At the r²SCAN+rVV10 level, the ligand transfer F* + HBr → Br* + HF, which hands Br to a top Hf atom (originally bonded to 6 F) on (100) HfF₄ surface (1.52 nm² cell) (remark: this method missed its lab check on barriers; a lower path may exist; a more strongly bound state lies off this path) shows an effective activation energy Ea,eff (largest uphill climb from any state to a later one, desorption included) of 0.94 eV.
According to rev-vdW-DF2, upward diffusion of subsurface boron at the Al/Co-terminated (110) facet of CoAl (1.5 B atoms/nm², from its most stable site up to 2.15 Å deep to that on the surface) (remark: not checked against measurements; run without spin, though it may be magnetic; a host atom moved far off its site) has an overall energy barrier without zero-point correction of 1.06 eV, a ΔZPE‡ of 0 eV and an attempt frequency ν0 (T = 300 °C) of 4.8e+12 s⁻¹.
According to r²SCAN+rVV10, the ligand transfer F* + CCl4 → Cl* + CFCl3, which hands Cl to a top Zr atom (originally bonded to 5 F and 3 O) on fluorinated (1̄11)-oriented slab of monoclinic ZrO₂ with 18.0 × 10¹⁴ fluorine atoms per cm² (1.33 nm² cell) (remark: this method missed its lab check on barriers; other bonds change too; the product has a lower form; the saddle may be that of another motion; the starting site has a lower form; the surface is metastable, as it has a lower form) has an effective activation energy Ea,eff (largest uphill climb from any state to a later one, desorption included) of 1.40 eV.
According to RPBE//r²SCAN+rVV10, the reaction N-H* + N-Al(NH2)2* → (N)2Al(NH2)* + NH3 (condensation; following N-H* + AlMe3 → N-AlMe2* + CH4 and then N-AlMe2* + NH3 → N-AlMe(NH2)* + CH4 and then N-AlMe(NH2)* + NH3 → N-Al(NH2)2* + CH4; the grafted Al is bonded to one N and two NH2 of the surface) on β-phase Si₃N₄(0001) at coverages of 6.0 NH₂ nm⁻² and 6.0 NH nm⁻² (1.50 nm² cell) (remark: not checked against measurements; the path ends above the lowest product, and the step's own rise may be far lower) has a maximum rise in energy from any state to a later one on the full reaction and desorption profile of 0.65 eV.
At the BEEF-vdW on rescaled rev-vdW-DF2 geometries level, inward diffusion of F at the Si-terminated ZrSi2(021) surface (axes c < a < b, 1.6 F atoms/nm², from its most stable site up to 2.58 Å deep to that 2.58 to 5.16 Å deep) (remark: not checked against measurements; the saddle leads to a state with a displaced host atom) shows an overall energy barrier without zero-point correction of 0.78 eV.
According to r²SCAN+rVV10 on rescaled rev-vdW-DF2 geometries, diffusion of subsurface O toward the stepped Rh(211) surface (the most weakly bound atom of an adsorbed layer of 5.6 O atoms/nm² (4 per cell), with the others left on the surface, from its most stable site up to 2.15 Å deep to that on the surface) (remark: not checked against measurements; the slab may have a lower magnetic state) has an overall energy barrier without zero-point correction of 0.48 eV.
At the BEEF-vdW on rescaled rev-vdW-DF2 geometries level, O out-diffusion at the Ru(101̄1) surface (the most weakly bound atom of an adsorbed layer of 10.6 O atoms/nm² (7 per cell), with the others left on the surface, from its most stable site 2.15 to 4.3 Å deep to that up to 2.15 Å deep) (remark: not checked against measurements) shows an overall energy barrier without zero-point correction of 1.35 eV.
At the rev-vdW-DF2 level, outward diffusion of N at the Al/Ni-terminated NiAl(110) surface (the most weakly bound atom of an adsorbed layer of 10.0 N atoms/nm² (7 per cell), with the others left on the surface, from its most stable site 2.15 to 4.3 Å deep to that up to 2.15 Å deep) (remark: not checked against measurements; the layer reconstructs the surface, and other reconstructions may be lower) shows an overall energy barrier without zero-point correction of 0.06 eV, a ΔZPE‡ of -0.02 eV and an attempt frequency ν0 (T = 300 °C) of 7.2e+12 s⁻¹.
According to HSE06-D3(BJ)//r²SCAN+rVV10, the etch step *Ga + *NH + HF(g) + H2O(g) → *Ga-F + *NH-H + H2O(g) (HF splitting its H-F bond over Ga and NH, with H2O as the proton's relay) on GaN(101̄0) with all top-layer Ga and N atoms singly terminated by NH₂ and H, respectively (0.99 nm² cell) (remark: not checked against measurements; a better way to the gas may need less; a lower path may exist) has a largest forward energy span between any two states of the reaction profile, including desorption of 3.26 eV.
At the r²SCAN+rVV10 on rescaled rev-vdW-DF2 geometries level, upward diffusion of subsurface hydrogen at the Si/Ti-terminated (0001) facet of Ti₅Si₃ (2.1 H atoms/nm², from its most stable site 2.15 to 4.3 Å deep to that up to 2.15 Å deep) (remark: not checked against measurements; the slab may have a lower magnetic state) shows an overall energy barrier without zero-point correction of 0.45 eV.
According to rev-vdW-DF2//r²SCAN+rVV10, the reaction SnH3* + H* → SnH2* + H2(g) (elimination from an adsorbed fragment; the group's H leaves with the other site's H) at the two atoms of one dimer (Ge-SnH3 and Ge-H) on otherwise H-covered Si(001)-2×1 (2.36 nm² cell) (remark: not checked against measurements; the path ends above the lowest product, and the step's own rise may be far lower; the path's product lies well above the lowest) has a maximum rise in energy from any state to a later one on the full reaction and desorption profile of 1.41 eV.
According to RPBE//r²SCAN+rVV10, the etch step (*C)3Si• + XeF2(g) → (*C)3SiF + XeF(g) (the dangling bond taking F from XeF2) on H-covered 4H-SiC(0001) with one adatom bound to each topmost Si (0.98 nm² cell) (remark: r2SCAN+rVV10 missed its lab check on barriers; no saddle was found; on the hexagonally stacked one of this polytype's two terraces; semilocal DFT tends to lower or remove radicals' barriers) has a largest forward energy span between any two states of the reaction profile, including desorption of 0.00 eV.
According to rev-vdW-DF2//r²SCAN+rVV10, the reaction O-H* + SiMe3(OMe) → O-SiMe3* + MeOH (first ligand exchange) on monoclinic HfO₂(1̄11) ALD starting surface with 2.3 terminal hydroxyls and 2.3 bridging hydroxyls (OH) per nm² (1.31 nm² cell) (remark: r2SCAN+rVV10 missed its lab check on barriers; the barrier may be largely the molecule's release from another site; the path ends above the lowest product, and the step's own rise may be far lower; the saddle covers only part of the step) has a maximum uphill energy along the full pathway through desorption, from any state to any later one of 1.17 eV.
According to r²SCAN+rVV10 on rescaled rev-vdW-DF2 geometries, O diffusion into the Si/Ti-terminated TiSi(210) surface (axes b < c < a, 1.0 O atoms/nm², from its most stable site up to 2.15 Å deep to that 2.15 to 4.3 Å deep) (remark: not checked against measurements; a host atom moved far off its site) has an overall energy barrier without zero-point correction of 1.19 eV.
At the rev-vdW-DF2//r²SCAN+rVV10 level, the etch step *Al + *OH + HF(g) + H2O(g) → *Al-F + H2O(g) + H2O(g) (HF turning OH into H2O, with H2O as the proton's relay) on hydroxylated α-Al₂O₃(0001) slab bearing 15.3 bridge-bonded OH per nm² (1.37 nm² cell) (remark: not checked against measurements; a better way to the gas may need less; a lower path may exist; a surface atom is also pulled from its site) shows an effective activation energy Ea,eff (largest uphill climb from any state to a later one, desorption included) of 2.90 eV.
At the RPBE//r²SCAN+rVV10 level, the ligand transfer F* + BCl3 → Cl* + BFCl2, which hands Cl to a top Y atom (originally bonded to 8 F) on (010) YF₃ surface (1.66 nm² cell) (remark: r2SCAN+rVV10 missed its lab check on barriers; a lower path may exist; a more strongly bound state lies off this path; the saddle may be that of another motion) shows an effective activation energy Ea,eff (largest uphill climb from any state to a later one, desorption included) of 0.52 eV.
According to RPBE//r²SCAN+rVV10, the reaction O-SiH2(NHtBu)* + OH → O-SiH2(OH)* + NHtBu (ligand's substitution by a radical; following O-H* + SiH2(NHtBu)2 → O-SiH2(NHtBu)* + tBuNH2; the grafted Si is bonded to one O of the surface) on α-cristobalite SiO2(101) with 4.9 single silanols per nm² (1.63 nm² cell) (remark: not checked against measurements; no saddle was found) has a maximum uphill energy along the full pathway through desorption, from any state to any later one of 0.21 eV.
At the rev-vdW-DF2//r²SCAN+rVV10 level, the etch step (*Si)2(*SiH)Si• + FNO(g) → (*Si)2(*SiH)SiF + NO(g) (the dangling bond taking F from FNO) on Si(100)(2×1) with two H atoms per dimer (one on each Si) (1.18 nm² cell) (remark: r2SCAN+rVV10 missed its lab check on barriers; no saddle was found; other bonds change too; semilocal DFT tends to lower or remove radicals' barriers) shows a largest forward energy span between any two states of the reaction profile, including desorption of 1.58 eV.
At the rev-vdW-DF2 level, migration of the O atom deeper into TaSi₂ at its Si-terminated (101̄2) surface (the most weakly bound atom of an adsorbed layer of 9.8 O atoms/nm² (10 per cell), with the others left on the surface, from its most stable site on the surface to that up to 2.15 Å deep) (remark: not checked against measurements; metastable, as a structure with one of the layer's atoms under the surface lies lower; a whole plane shifted sideways, so it may depend on the slab's size) shows an overall energy barrier without zero-point correction of 2.26 eV, a ΔZPE‡ of -0.04 eV and an attempt frequency ν0 (T = 300 °C) of 7.9e+12 s⁻¹.
At the rev-vdW-DF2 level, N diffusion into the Mo(111) surface (the most weakly bound atom of an adsorbed layer of 5.8 N atoms/nm² (3 per cell), with the others left on the surface, from its most stable site on the surface to that up to 2.15 Å deep) (remark: not checked against measurements) shows an overall energy barrier without zero-point correction of 2.54 eV, a ΔZPE‡ of 0.01 eV and an attempt frequency ν0 (T = 300 °C) of 4.3e+12 s⁻¹.
At the RPBE//r²SCAN+rVV10 level, the ligand transfer F* + SiCl(CH3)3 → Cl* + SiF(CH3)3, which hands Cl to a top Zn atom (originally bonded to 5 F) on (110) ZnF₂ surface (1.65 nm² cell) (remark: r2SCAN+rVV10 missed its lab check on barriers; a more strongly bound state lies off this path) shows an effective activation energy Ea,eff (largest uphill climb from any state to a later one, desorption included) of 1.01 eV.
According to r²SCAN+rVV10 on rescaled rev-vdW-DF2 geometries, P diffusion into the Pd(111) surface (1.7 P atoms/nm², from its most stable site on the surface to that up to 2.15 Å deep) (remark: not checked against measurements) has an overall energy barrier without zero-point correction of 1.06 eV.
According to RPBE on rescaled rev-vdW-DF2 geometries, oxygen ingress at the stepped (211) face of iridium (the most weakly bound atom of an adsorbed layer of 5.5 O atoms/nm² (4 per cell), with the others left on the surface, from its most stable site up to 2.15 Å deep to that 2.15 to 4.3 Å deep) (remark: not checked against measurements) has an overall energy barrier without zero-point correction of 3.16 eV.
At the RPBE//r²SCAN+rVV10 level, the reaction O-Ti(OiPr)3* + H2O → O-Ti(OH)(OiPr)2* + iPrOH (co-reactant's ligand exchange; following O-H* + Ti(OiPr)4 → O-Ti(OiPr)3* + iPrOH; the grafted Ti is bonded to two O and one OH of the surface) on amorphous Ta2O5 with 4.7 OH per nm² (1.27 nm² cell) (remark: r2SCAN+rVV10 missed its lab check on barriers; one patch of a glass that a learned potential made; the barrier may be largely the molecule's release from another site; the path ends above the lowest product, and the step's own rise may be far lower) shows a maximum uphill energy along the full pathway through desorption, from any state to any later one of 0.40 eV.